According to r2SCAN+SOC, the (110) PtPd₅Ag₄ surface (P4/mmm) (film thickness 7.9 Å) has a theoretical energy gap of 0.00 eV.
According to BEEF-vdW, substitutional Al on the Si site (next to 6 Mo, 3 Si and 1 Ti) in Ti₂Mo₄Si₅ (C2/c) (substituted fraction x = 1/20) has an electronic density of states near the Fermi level (within about 0.4 eV) of 0.629 states/eV per atom.
According to MS-PBEl, a neutral In vacancy defect in In₄Ga₃AlSe₈ (P4̄2m) (32-site supercell) (remark: doubtful: a reported test of magnetic order or of stability may not show what is said of it) has an electronic density of states near the Fermi level (within about 0.4 eV) of 0.230 states/eV per atom.
At the PET-OMAD-S+D3(BJ) (machine-learned potential) level, Al₄SeS₃Te₂ (Cm) shows a volume per atom of 24.1 Å^3/atom.